Q: What does r2SCAN meta-GGA give for C substituting for B in CsB3H3 (space group Fm-3m) (1 in 24) (remark: doubtful)?
A: The substitution energy E_sub is 2.93 eV.

Task: estimate the DFT (PBEsol) result for Zr replacing Ti (ZrTi) in Co7 Ge6 Ti4 (space group No. 229) (1 in every 8 substituted).
Answer: density of electronic states g(E) within roughly 0.4 eV on either side of the Fermi level 0.736 states/eV per atom

Task: estimate the r²SCAN+SOC result for a neutral B interstitial in La2RhGe (space group Amm2) (24-atom cell, from the pure elements) (remark: doubtful: it includes the strain energy of another functional's geometry).
Answer: formation enthalpy -0.04 eV

Task: estimate the rev-vdW-DF2 result for the (100) surface plane of B2 C1 Ir2 La1 (space group No. 139) (3.8 Å slab) (remark: doubtful: it includes the strain energy of another functional's geometry).
Answer: specific surface energy 2.31 J/m^2

Q: What does PBEsol+DMFT give for the (10-10) surface of FeCo3 (space group P-3m1) (6.4 Å film)?
A: The maximum long-time d-shell magnetic moment in the paramagnetic phase is 2.327 μB and the instantaneous d-shell moment (maximum over sites) is 2.641 μB.

Task: estimate the OFR2 result for Sr2ScTiO6 (space group Fm-3m).
Answer: theoretical band gap Eg 0.00 eV

Task: estimate the DFT (PBEsol) result for the (010) surface plane of Pt2 Ru5 (space group No. 71) (3.8 Å slab).
Answer: density of electronic states g(E) within roughly 0.2 eV on either side of the Fermi level 1.662 states/eV per atom

Task: estimate the HISS result for Hf4 In5 Mg1 (space group No. 123).
Answer: theoretical band gap Eg 0.00 eV

Q: What does DD-r²SCANH give for a neutral Pb vacancy (site 2 of 2) in CsNaPb2Br6 (space group R3) (40-atom cell) (remark: doubtful: the k-mesh, or the interpolation on it, may be too coarse)?
A: The theoretical maximum gap around the Fermi energy is 3.434 eV, the net μ_spin per cell is 2 μB and the max. atomic spin moment ms is 0.193 μB.

Q: What does r2SCAN meta-GGA give for the (100) surface of In2SnTeO8 (space group Cmmm) (10.0 Å film)?
A: The theoretical band gap Eg is 0.00 eV.

Task: estimate the r2SCAN meta-GGA result for Ga replacing Hg (GaHg) (next to 4 Te) in Hg5 Se1 Te4 (space group No. 82) (1 in every 15 substituted).
Answer: cell parameter a 10.26 Å, length of lattice vector c 6.488 Å, ⟨d⟩ from the doped site to its 4 NNs 2.671 Å and per-atom volume change ΔV/V0 -0.146 %

Task: estimate the DFT (PBEsol) result for magnesium metagermanate (space group No. 8).
Answer: formation enthalpy -2.05 eV atom⁻¹
In experiments on MgGeO3 (phase not stated), the formation enthalpy is -1208.3 kJ/mol (298 K).